First-principles data

Calculations on the reaction MoOCl4(g) + 1/2 (CH3)3CNH2(g) → Mo(s) + 1/2 CH3CN(g) + CO(g) + 4 HCl(g) with ωB97M(2) with measured sublimation enthalpies (remark: the same calculation in ωB97M-V missed its lab check) yield a 298 K reaction enthalpy of 2.03 eV. Calculations on the reaction Ru(Me-amd)2(CO)2(g) + SiH4(g) → Ru(s) + SiH3N(C(CH3)(NCH3))(CH3)(g) + CH3NHCHCH2(g) + CH2NH(g) + 2 CO(g) (Me-amd: N,N'-dimethylacetamidinate) with ωB97M(2) with measured sublimation enthalpies (remark: the same calculation in ωB97M-V missed its lab check) yield a 298 K reaction enthalpy of 2.08 eV. Calculations on the reaction 1/2 [RhCl(CO)2]2(g) + O2(g) → Rh(s) + 2 CO2(g) + 1/2 Cl2(g) with ωB97M(2) with measured sublimation enthalpies (remark: the same calculation in ωB97M-V missed its lab check) yield a 298 K reaction enthalpy of -3.72 eV. With ωB97M-V with measured sublimation enthalpies, we obtain for the reaction Ir(acac)3(g) + 3/2 SiH(CH3)3(g) → Ir(s) + 3/2 SiH3OC(CH3)(CHC(CH3)(O))(g) + 3/2 Hacac(g) + 9/4 C2H4(g) (Hacac: acetylacetone (enol), acac: acetylacetonate) (remark: this method missed its lab check) a 298 K reaction enthalpy of 2.70 eV.